Compound; Space group; System; Method; Maximum first-shell bond length around germanium [Å]; εzz (z normal to the (001) plane) [%]
W3GeSi5; Imm2; -0.8% biaxial strain in the (001) plane; PBE; 2.674; 0.305